Computed values

a-SiO2 slab with a surface OH concentration of 4.1 per nm², reaction O-H* + SiHCl3 → O-SiCl3* + H2 (first ligand exchange), periodic cell with a 1.45 nm² cross section
functional: transition-state theory on rev-vdW-DF2//r2SCAN+rVV10
remark: r2SCAN+rVV10 missed its lab check on barriers; one patch of a glass that a learned potential made
log10 of the rate constant of crossing the barrier in s⁻¹ (from the adsorbed state, 300 °C): 1.1
log10 of the rate constant of crossing the barrier in s⁻¹ (from the adsorbed state, 400 °C): 2.6

two-atom system of uncharged Al and Si in free space, spin treatment: unrestricted, state: lowest found
functional: scalar-relativistic r2SCAN
net number of unpaired spins (0.125 Å apart): 3
net number of unpaired spins (0.15 Å apart): 1
net number of unpaired spins (0.2 Å apart): 1
net number of unpaired spins (0.25 Å apart): 1
net number of unpaired spins (0.3 Å apart): 1
net number of unpaired spins (0.45 Å apart): 1

surface reaction CCCH(O)O_ads → CCCHO_ads + O_ads on single-crystal Mo(321)
functional: optB88-vdW//rev-vdW-DF2
remark: the same calculation in rev-vdW-DF2 missed its lab check
activation barrier from the adsorbed reactant: 0.07 eV

zinc-blende GaP in F-43m, P on Ga's site, charge 0, atom: P with 3 Ga at 2.32 Å, 2.2 Å from the defect
functional: PBEsol ΔSCF on r2SCAN geometries
remark: such values missed their lab check, which had only other elements
core-level P 2p binding-energy shift (relative to the perfect crystal): -0.77 eV

bare Ru(0001), reaction AlMe3 → AlMe2* + Me* (dissociative adsorption), 1.01 nm² cell
functional: r2SCAN+rVV10
remark: this method missed its lab check on barriers; no saddle was found; the barrier from the intact adsorbed state is unknown
activation barrier (from the start of the path): 0.00 eV

clean InN(10-10), reaction Be (adatom) + In (top layer) → Be (top layer) + In (adatom) (an adatom's exchange into the top layer), 1.61 nm² cell
functional: RPBE//r2SCAN+rVV10
remark: not checked against measurements; a carrier lies partly on the slab's underside
reaction energy: -1.74 eV

monoclinic hafnium(IV) oxide, point defect Ta_Hf, spin-polarized, total moment 0 μB at charge state +1 and 1 μB at charge state 0
functional: HISS + one-dimensional multiphonon theory with HSE06 coupling
remark: near or past the s-wave limit, so it only shows fast capture; such values missed their lab check badly, and real capture can be far faster
direct multiphonon capture cross-section at 300 K (electron capture at charge +1): 3.7e-14 cm²

elementary step Ru(C2H5)F4* + * → RuF4* + C2H5* on Al-terminated RuAl(100)
functional: r2SCAN+rVV10//rev-vdW-DF2
remark: the same calculation in rev-vdW-DF2 missed its lab check; only an estimate, as no saddle converged
activation barrier from the adsorbed reactant: 1.61 eV